{"compound": "H2N–Si–O–Si–NH2 dimer under −2% strain", "method": "VASP (PBE, initial state)", "N 1s shift [eV]": -0.43, "Si 2p shift of the right atom [eV]": 0.87}